Calculated properties

We ran r2SCAN+SOC on Sc4BBi2(001) [No. 139] (7.5 Å thick film) and found that its work function is 2.87 eV. When TiNi5(010) [No. 65] (15.8 Å thick film) is calculated with PBEsol, the surface energy is 2.42 J/m². We ran rVV10 on UAu2Al2(110) [No. 67] (8.5 Å thick film) (remark: not the ground state) and found that its net magnetic moment is 0.59 μB per atom. We ran SevenNet-0 (machine-learned potential) on Ni3GeSi2 [P21/m] and found that its volume is 12.3 Å³ per atom. We ran LDA on Sc8AgGa2(110) [No. 12] (4.4 Å thick film) (remark: doubtful: it includes the strain energy of another functional's geometry) and found that its surface energy is 1.31 J/m². We ran r2SCAN on a slab model of the (100) surface of ScRhPtIn (thickness of about 11 Å, with substitution of the outermost In by Sn) and found that its work function is 4.00 eV. We ran GAM on CaB2C2(100) [No. 140] (8.0 Å thick film) and found that its computed smallest direct gap is 1.974 eV. When stannite-type AZTS is calculated with DD-RSH-CAM, the computed widest gap near the Fermi level is 1.770 eV and the computed gap between filled and empty levels is 1.770 eV. When MnIr2Al4(0001) [No. 166] (13.4 Å thick film) is calculated with optB88-vdW, the work function is 4.11 eV. We ran GAM on the (0001) surface of MnPt3Sb8 [R-3] (11.1 Å film) (remark: not the ground state) and found that its computed band gap is 0.00 eV. When the (11-20) surface of CoCu [R-3m] (3.7 Å film) is calculated with HSE06, the computed band gap is 0.00 eV. When Ba6Ni5O15 [No. 155] is calculated with SCAN, the largest spin moment on one atom is 1.648 μB.